formula & symmetry & case & theory & remark & result \\
\hline
TiPtCu2 & P21/m & - & SCAN+rVV10 & doubtful: it includes the strain energy of another functional's geometry & heat of formation -0.56 eV atom⁻¹ \\
hexagonal Sc$_5$Te$_3$ & P6$_3$/mcm & - & PET-OMAD-S (machine-learned potential) & - & heat of formation -0.94 eV atom⁻¹ \\
trigonal MnCo$_3$Al$_2$ & P-3m1 & - & PBEsol & - & electronic DOS in a window of about ±0.4 eV centered on the Fermi energy 0.607 states/eV per atom; spin polarisation in the vicinity of the Fermi level 57.38 %; largest on-site spin moment 2.666 μB \\
monoclinic Mg$_2$Nb$_2$O$_7$(110) & C2/m & 10.4 Å thin film & mTASK & - & ionization potential 7.28 eV \\
Ni5Cu4 & I4/mmm & neutral Cu-on-Ni antisite (next to 6 Cu and 6 Ni), 27-atom cell & r2SCAN & - & mean outward NN displacement Δr around the defect 0.009 Å; greatest distance moved by any host atom 0.025 Å \\
monoclinic CoPtIr$_2$Ge$_2$Si$_6$ & Pm & - & PET-OMat-S (machine-learned potential) & - & G$_{VRH}$ 23.64 GPa; VRH Young's modulus 67.39 GPa; highest zone-center phonon frequency of the computed cell 353.4 cm^-1; mixing energy relative to CoIrGeSi$_3$ and PtIrGeSi$_3$ in the R3m structure 5.304 meV atom⁻¹; Poisson's ratio (Hill) 0.425; longitudinal sound velocity v$_l$ (polycrystalline) 4.650 km s⁻¹ \\
tetragonal SrY$_4$In$_5$ & P4/mmm & - & HISS & - & electronic DOS in a window of about ±0.2 eV centered on the Fermi energy 0.439 states/eV per atom \\
monoclinic Mg$_2$CuF$_8$ & C2/m & - & r²SCAN0 & - & energy at which optical absorption first reaches 10 per micrometre 2.417 eV; reflectance at 589 nm 15.75 %; refractive index n (λ = 589 nm) 2.221; 589 nm extinction coefficient 0.412; refractive index n (λ = 193 nm) 0.565; 193 nm extinction coefficient 1.055 \\
rhombohedral In$_3$Te & R-3m & $\mathrm{H_{i}}^{0}$, relative to the pure elements, supercell of 28 atoms & PBEsol & - & defect formation enthalpy ΔH$_f$ 0.84 eV \\
ZrTa4Nb3N8 & P3m1 & C substituting for N (site 7 of 8), 4.17% C & HSE06 & - & electronic DOS in a window of about ±0.4 eV centered on the Fermi energy 0.193 states/eV per atom \\
WAs$_{2}$ & C2/m, monoclinic & Br on the As site (6-fold site), 4.17% Br & rev-vdW-DF2 & - & electronic DOS in a window of about ±0.4 eV centered on the Fermi energy 0.473 states/eV per atom \\
tetragonal SrCa$_2$Ga$_2$ & P4/mbm & $\mathrm{V_{Ga}}^{0}$, supercell of 30 atoms & HISS & - & electronic DOS in a window of about ±0.4 eV centered on the Fermi energy 0.543 states/eV per atom \\
orthorhombic Sr$_2$SnO$_4$ & Cmce & $\mathrm{Si_{Sn}}$, 1 out of 4 & HSE06 & - & unit-cell edge length a 5.610 Å; b-axis lattice constant 12.48 Å; c 5.627 Å; average distance from the dopant site to its 6 nearest neighbors 1.840 Å; change in cell volume per atom -5.013 % \\
AgSbTe2 & C2/m & (010) surface, 4.3 Å film & GAM & - & ionization potential 4.43 eV \\
L11 PtCu & - & $\mathrm{In_{Pt}}$, 1 out of 16 & r²SCAN+rVV10 & - & substitutional energy 0.01 eV \\
Sr2Pd4SnSb3 & P-4m2 & neutral Sr interstitial, 30-atom cell, from the pure elements & r2SCAN & - & defect formation enthalpy ΔH$_f$ 2.28 eV \\
orthorhombic Ba$_4$AsSe$_2$(010) & Cmcm & 15.1 Å thin film & r2SCAN & - & mean distance to the closest neighbouring atom 3.183 Å; extent of the slab's atomic coordinates along the surface normal 14.13 Å; smallest interatomic separation 3.059 Å \\
hexagonal Ta$_4$NbVN$_6$ & P-6 & - & r²SCAN-L & - & electronic DOS in a window of about ±0.4 eV centered on the Fermi energy 0.172 states/eV per atom \\
Ra2NaAg3Si2S8 & P2 & - & PET-MAD-S 1.6 (machine-learned potential) & - & G$_{VRH}$ 15.20 GPa; VRH Young's modulus 41.01 GPa; highest zone-center phonon frequency of the computed cell 510.2 cm^-1; Poisson's ratio (Hill) 0.349; longitudinal sound velocity v$_l$ (polycrystalline) 3.737 km s⁻¹; transverse wave speed c$_T$ in a polycrystalline solid 1.800 km s⁻¹ \\
tetragonal VMnGa & I4mm & neutral vanadium-on-Ga antisite defect, relative to the pure elements, supercell of 27 atoms & PBEsol & - & defect formation enthalpy ΔH$_f$ -0.14 eV \\
PbSn2Se2Te & P3m1 & (11-20) surface, 6.5 Å film & MS-B86bl & - & ionization potential 4.44 eV \\
trigonal Ca$_2$Ag$_6$Zn & P-3m1 & - & PBEsol & - & heat of formation -0.20 eV atom⁻¹ \\
BaCu2Al & Pmmn & (010) surface, 13.9 Å film & TM & doubtful: it includes the strain energy of another functional's geometry & surface energy 1.11 J m-2 \\
rhombohedral Ti$_2$Co$_3$Ir$_3$ & R-3m & - & SOGGA & - & bulk modulus 288 GPa \\